Simulation summary

LuScO3 (R3m) was studied in WC (remark: doubtful: it includes the strain energy of another functional's geometry), where its formation enthalpy equals -3.64 eV per atom.